* Rh2Zn3Sn2 [P6_3/mmc, no. 194]: r²SCAN reflectivity for light of wavelength 450 nm 47 %, reflectivity for light of wavelength 550 nm 46 %, reflectivity for light of wavelength 633 nm 44 %, reflectivity for light of wavelength 650 nm 44 %
* Pd5In2Ga [Pbam, no. 55]: r²SCAN absorption cross section per unit volume of a small sphere in water from 400 to 700 nm 23 μm²/μm³, absorption cross section per unit volume of a small sphere in water from 700 to 1350 nm 4.4 μm²/μm³
* cubic NaNbO3: r²SCAN with spin–orbit coupling SO split-off energy 0.019 eV, valence-band spin-splitting energy 0.00 meV, spin-splitting parameter α of the valence band 0.00 eV Å, spin-orbit split-off energy of the conduction band 0.12 eV, magnitude of the conduction-band spin splitting 0.00 meV
* Cs2ZnFe3F12 [C2/m]: r²SCAN+U closest Fe–F contact distance 1.92 Å, closest Zn–F contact distance 1.99 Å, closest Cs–F contact distance 3.12 Å
* RbNa2NbO4 [I-42m, no. 121]: r²SCAN energy separation between the two highest valence bands 0.00 eV
* Ca2Ag9In [R-3m]: r²SCAN Ca 3d projected DOS at the Fermi level (states/eV per Ca atom) 0.33, Ag 4d projected DOS at the Fermi level (states/eV per Ag atom) 0.037, In 5s projected DOS at the Fermi level (states/eV per In atom) 0.099, In 5p projected DOS at the Fermi level (states/eV per In atom) 0.73
* Y5Pd4Ga [P4/mmm, no. 123]: r²SCAN absorption cross section per unit volume of a small sphere in water from 400 to 700 nm 27 μm²/μm³, absorption cross section per unit volume of a small sphere in water from 700 to 1350 nm 7.2 μm²/μm³
* ScMgAg3 [Cmcm, no. 63]: r²SCAN ρλ along the worst axis 27.1 ×10⁻¹⁶ Ω m²
* Sc5Mg4Au [P4/mmm, no. 123]: r²SCAN ρλ along the worst axis 19.9 ×10⁻¹⁶ Ω m², current spin polarisation P -5 %
* Fe2P-type BaI2: r²SCAN+rVV10 shifted to the HSE06 gap n_∞ 2.05, electronic dielectric constant 4.22, n at 589 nm 2.12, Δn (long-wavelength limit) 0.026, birefringence Δn at 589 nm 0.030, Abbe number 22
* FeIrCuGa [F-43m]: r²SCAN Re ε_r at 633 nm wavelength -1.1, imaginary relative permittivity (2nk) at 633 nm 17
* ScPd8In2 [C2/m]: r²SCAN Sc 3d projected DOS at the Fermi level (states/eV per Sc atom) 0.46, Pd 4d projected DOS at the Fermi level (states/eV per Pd atom) 0.28, In 5s projected DOS at the Fermi level (states/eV per In atom) 0.097, In 5p projected DOS at the Fermi level (states/eV per In atom) 0.39